According to PBE, the tantalum tungsten carbide Ta3WC4 [R-3m, #166] has a density of states N(E) averaged over approximately EF ± 0.2 eV of 0.338 states/eV per atom.

As measured, Ru (P63/mmc) has a Young's modulus of 414 GPa (static). As measured, Ru (hcp, P63/mmc) has a shear modulus of 173 GPa (298 K, annealed). According to PBE, Ru [Fm-3m] has a density of states N(E) averaged over approximately EF ± 0.2 eV of 1.101 states/eV per atom, an average band velocity magnitude at EF of 6.757 10⁵ m/s, a shear modulus (VRH average) of 184.4 GPa, a Young's modulus (Voigt–Reuss–Hill average) of 460.7 GPa, an elastic stiffness c11 of 470.8 GPa and an elastic stiffness c12 of 223.9 GPa.